Calculated properties

DFT (r2SCAN) gives the (110) facet of full-Heusler GaZrCo₂ in Fm3̄m (4.2-Å-thick slab) (remark: doubtful) a work function of 3.86 eV.

hybrid DFT (HSE06) predicts that the (100) facet of polar orthorhombic ZrO₂ (13.3-Å-thick slab) has an ionization energy of 8.26 eV.

PBEsol+D3(BJ) gives the (112̄0) facet of GaBSb₂ in R3m (8.0-Å-thick slab) (remark: doubtful: it includes the strain energy of another functional's geometry) a surface energy of 0.84 J/m2.

DFT (LDA) gives neutral antisite Al on the Zn sublattice in Al₂ZnO₄ spinel (pure-element reservoirs, 28-atom supercell) (remark: doubtful: it includes the strain energy of another functional's geometry) a formation energy of -0.41 eV.

PBE+D3(BJ) gives a neutral S monovacancy in Al₄TeSe₂S in P3m1 (pure-element reservoirs, 32-atom supercell) a formation energy of 4.10 eV.

DFT-PBEsol gives TaBaO₃ in Pm3̄m a lattice constant a of 4.080 Å, a density of 8.952 g/cm³, a mean distance to the nearest neighbour of 2.209 Å and a mean distance from Ba to its 12 nearest neighbours of 2.885 Å.

HSE06@PBE predicts that the (101̄0) facet of wurtzite MgTe in P6₃mc (7.9-Å-thick slab) has a calculated smallest direct gap of 3.308 eV. Measurements on bulk MgTe (β, wurtzite, P63mc) find a band gap of 3.49 eV (direct).

DFT-PBE predicts that the (001) surface of wilkmanite (Ni3Se4) in C2/m (10.5 Å film) (remark: doubtful: it includes the strain energy of another functional's geometry) has a surface energy of 0.82 J/m2.

PBE0@PBE gives the (110) facet of cubic AlN in F4̄3m (10.9-Å-thick slab) a calculated band gap of 4.51 eV. In the lab, bulk AlN (zincblende, F-43m) shows a band gap of 5.4 eV (298 K).

DFT-PBEsol gives GaPt₂Sb in Pmn2₁ a density of states within about 0.2 eV of the Fermi level of 0.257 states/eV per atom.

MACE-MPA-0 (machine-learned potential) predicts that a neutral Ta vacancy (site 2 of 2) in Ta2Nb4C3 in Cm (27-atom cell, from the pure elements) has a formation energy of 4.44 eV.

r²SCAN+rVV10 predicts that a sheet of HfZr2Se6 has an electron affinity of 5.12 eV.

DFT-PBE predicts that CuAuZr₂Hf₂ in C2/m (remark: doubtful: it includes the strain energy of another functional's geometry) has a formation energy of -0.28 eV/atom.

PBE+D3(BJ) predicts that the (110) facet of cubic BAs (10.2-Å-thick slab) (remark: doubtful: it includes the strain energy of another functional's geometry) has a surface energy of 1.92 J/m2.

DFT-PBEsol predicts that a film with its surfaces parallel to the (110) planes of AgLi (roughly 11 Å in thickness, outermost Li sites occupied by Y) has a density of states within about 0.2 eV of the Fermi level of 0.688 states/eV per atom.

WC predicts that the (100) surface of AgAuS in Cmcm (6.7 Å film) has an ionization energy of 5.17 eV.

PET-OMat-S (machine-learned potential) gives the (112̄0) facet of NbTaN₂ in P6̄m2 (4.4-Å-thick slab) a surface energy of 2.63 J/m2.

DFT (LDA) predicts that Sn3SiC4 in P-43m has a formation energy of 0.58 eV/atom.

hybrid DFT (HSE06) predicts that the (112̄0) facet of ZnK₄P₂ in R3̄m (14.2-Å-thick slab) has an electron affinity of 2.04 eV.

PBE+D3(BJ) gives a two-dimensional crystal of TiSSe in P6₃mc (1-layer) a cleavage energy of 0.48 J/m2.

PET-OMat-S (machine-learned potential) predicts that Sb substituting for Nb (site 1 of 2) in NbSiC2 in P3m1 (1 in 8) has a substitution energy of 2.93 eV.

DFT-PBE predicts that the (100) facet of TiO₂-II (4.6-Å-thick slab) has an electron affinity of 4.84 eV. Experiment gives TiO2 (phase not stated) an electron affinity of 3.9 eV.

LAK gives As substituting for P in Na4HgP2 in R-3m (1 in 8) (remark: doubtful: it includes the strain energy of another functional's geometry) a substitution energy of -0.06 eV.

DFT-PBEsol gives a two-dimensional crystal of Sc₄Sb₄Se₈Te₃S (remark: doubtful) an electron affinity of 4.01 eV.